Calculated properties

Task: estimate the r2SCAN+rVV10 result for C16H14N4NiO6S4 (No. 2).
Answer: distance to the next valence band 0.04 eV

Q: What does r²SCAN give for Gd3InO6 (Cmc21)?
A: The bulk over shear modulus is 2.36, the longitudinal sound speed is 5.19 km/s, the transverse sound speed is 2.70 km/s, the mean sound speed is 3.02 km/s, the Debye temperature is 370 K and the minimum lattice thermal conductivity is 1.0 W/(m K).

Q: What does r²SCAN give for ZrIn3 (No. 139)?
A: The bulk modulus is 86 GPa.

Task: estimate the r²SCAN result for Pd4PtSb2 (No. 123).
Answer: nearest neighbours (Pd–Sb) 2.66 Å and nearest neighbours (Pt–Sb) 2.85 Å

Task: estimate the r²SCAN result for Sr2YbIrO6 (P21/c).
Answer: nearest neighbours (Ir–O) 1.95 Å, nearest neighbours (Yb–O) 2.18 Å and nearest neighbours (Sr–O) 2.54 Å

Q: What does HSE06 give for ErCu(TeO3)2Cl (P21/c) (remark: 4f moments left out)?
A: The sizes of the largest moments within atomic spheres (Cu) is 0.75 μB.

Q: What does r²SCAN give for KCl2F8 (No. 97)?
A: The energy of formation is -1.08 eV/atom.

Task: estimate the r2SCAN+rVV10 result for C10H12F6FeN4O6S2 (No. 2).
Answer: elastic constant (C11) 15.8 GPa, elastic constant (C12) 8.4 GPa, elastic constant (C13) 9.1 GPa, elastic constant (C22) 23.6 GPa, elastic constant (C23) 10.1 GPa and elastic constant (C33) 32.6 GPa

Task: estimate the HSE06 result for W2MoTe4Se2 (No. 187).
Answer: calculated band gap 0.46 eV

Q: What does r²SCAN give for MnPd3Ga (No. 15)?
A: The volume is 14.7 Å³/atom.

Q: What does r²SCAN give for MoFeSn (No. 216)?
A: The mean Bader charge (Mo) is 0.53 e, the mean Bader charge (Fe) is -0.60 e and the mean Bader charge (Sn) is 0.07 e.

Q: What does r2SCAN+rVV10 give for C5H10Cl2CuN4 (No. 2)?
A: The mean Bader basin volume (Cu) is 11.3 Å³, the mean Bader basin volume (C) is 8.8 Å³, the mean Bader basin volume (N) is 12.4 Å³, the mean Bader basin volume (H) is 6.7 Å³ and the mean Bader basin volume (Cl) is 28.4 Å³.